Simulation summary

Calculations on a Ca-for-Ga substitution next to a Fe-for-Ga substitution in wurtzite gallium nitride (charge -1, spin 5/2, about Cs symmetry, nucleus: Ga with 4 N at 1.90 to 1.96 Å, 3.21 Å from the atom with the most spin, mean of 2 alike) with HSE06 (remark: the isotropic part lacks core polarization) yield an isotropic ⁶⁹Ga hyperfine coupling a of 9.05 MHz and an axial ⁶⁹Ga hyperfine coupling b (A∥ = a + 2b) of 1.48 MHz. Calculations on an Ir-for-Ga substitution in beta-gallium(III) oxide (charge +2, spin 1, on the Ga site with 6 O at a mean 2.00 Å, about Cs symmetry, nucleus: Ga with 4 O at 1.81 to 1.94 Å, 3.39 Å from the atom with the most spin) with DD-PBE0 on HSE06 geometries (remark: the isotropic part lacks core polarization) yield an isotropic ⁶⁹Ga hyperfine coupling a of 5.69 MHz and an axial ⁶⁹Ga hyperfine coupling b (A∥ = a + 2b) of 1.93 MHz.